Calculated properties

| compound | symmetry | case | theory | remark | result |
|---|---|---|---|---|---|
| transfer of CH3CH from adsorbed Ru(CH3CH) to the Ru(10-11) surface, leaving a Ru adatom | - | - | harmonic transition-state theory on optB88-vdW//rev-vdW-DF2 | the same calculation in rev-vdW-DF2 missed its lab check on barriers; an earlier saddle may be higher | log10 of the rate constant of the forward reaction in s⁻¹ at 200 °C 10.3; log10 of the rate constant of the forward reaction in s⁻¹ at 300 °C 10.8; log10 of the rate constant of the forward reaction in s⁻¹ at 400 °C 11.1; base-10 logarithm of the per-site reverse rate constant in s⁻¹ at 300 °C and unit coverages 8.0 |
| zinc-blende indium(III) phosphide | F-43m, No. 216 | Ga-on-P substitution, μ_tot(q = +2) = 2 μB, μ_tot(q = +1) = 3 μB | HSE06 | one charge is never the lowest (negative U); the same atoms are lower as another defect; the spin is unsure | total mass-weighted distortion ΔQ (+2/+1) 5.47 amu^½ Å; maximum atomic displacement between charge states +2 and +1 0.43 Å |
| titanium monosilicide (TiSi) | Pnma, No. 62 | carbon trapped by the silicon vacancy, 7 Ti and 2 Si around the carbon atom | r²SCAN | not checked against measurements | binding energy Eb between the vacancy and the C interstitial (zero-point vibrations omitted, positive if binding is favourable) 2.46 eV; interstitial C–vacancy binding energy including zero-point energy (positive = attractive) 2.52 eV |
| unimolecular decomposition SnH3(SH)⁻ → H⁻ + SnH2(SH) in vacuum | - | - | ωB97M-V//ωB97X-D3(BJ) | not checked against measurements | energy change on dissociation at 0 K 2.62 eV |
| SiICH2CHCH2(a) → CH2CHCH2(a) + SiI(a) at the PtSi(011) surface | - | - | non-spin-polarized r2SCAN+rVV10//rev-vdW-DF2 in VASP | the same calculation in rev-vdW-DF2 missed its lab check; these minima needn't be the lowest | activation barrier of the forward step, referenced to the local minimum just before the saddle point 0.031 eV; intrinsic reverse barrier from the local minimum adjoining the transition state on the product side 0.107 eV |
| step [Si(OH)3(BH3)]⁻ + HF → [BH4]⁻ + SiF(OH)3 in aqueous medium | - | pure water as a continuum only, non-dissociated solutes at 1 mol/L | ωB97M-V/SMD//B3LYP-D4 | ωB97M-V favors borates' fluorination far too much, to judge by measurements; the continuum hydrates HF too weakly | ΔG_rxn at 25 °C -143.2 kJ mol⁻¹; electronic reaction energy ΔE -135.2 kJ mol⁻¹ |
| silylation channel of the gas-phase SiH3N(CH3)2 + SiH4 reaction leading to Si2H6 + HN(CH3)2 | - | - | ωB97X-D3(BJ) | - | Si-Si distance (new bond in the first product) 2.33 Å; Si-Si Mayer bond order (new bond in the first product) 0.95; reaction-centre Si charge in the first product by Hirshfeld partitioning 0.20 e; distance between the newly bonded H and N atoms in the second product 1.01 Å; MBO of the newly formed H–N bond in product 2 0.98 |
| gas-phase reaction GeMe3(OiPr) → GeMe3 + OiPr | - | - | a collision-limit estimate on ωB97M-V//PBE0-D3(BJ) | not checked against measurements | log10 of the upper limit to the high-pressure-limit rate constant (s⁻¹) at 200 °C -24.1; log10 of the upper limit to the high-pressure-limit rate constant (s⁻¹) at 300 °C -16.5; log10 of the upper limit to the high-pressure-limit rate constant (s⁻¹) at 400 °C -11.1 |
| a-InGaZnO (In:Ga:Zn = 1:2:1) | - | O atom (bonded to 2 Ga and 1 Zn at 1.85 to 1.95 Å), defect-free quenched configuration #3 | r2SCAN with semicore states | such values missed their lab check; a learned potential made the glass | ¹⁷O quadrupole coupling constant (C_Q) 5.11 MHz |
| beta-silicon nitride | - | Ti–vacancy defect pair (Ti_Si–Vac_N), charge state +1, at the N site with 3 Si neighbors at 1.73 Å | r²SCAN | the vacancy's electrons may be shared out unevenly | avg. Bader charge (2 N sites, 3.1 Å from defect center) -2.30 e; avg. Bader charge (2 Si sites, 3.1 Å from defect center) 3.09 e; avg. Bader charge (2 N sites, 3.4 Å from defect center) -2.30 e; Bader effective charge of an individual N atom at a distance of 3.6 Å from the defect center -2.30 e |
| Co interstitial in a-HfSiO4 | - | charge state q = 0, lowest-energy site per supercell, averaged over supercells | HSE06 on r2SCAN geometries | not checked against measurements; a learned potential made the glass; the glass settled further in some cells | dissolution energy with respect to a free Co atom -1.32 eV |
| Br atom loss from gaseous RuOBr4 to form RuOBr3 | - | - | PBE0-D3(BJ)//ωB97X-D3(BJ) | not checked against measurements | bond dissociation energy at 0 K 1.12 eV |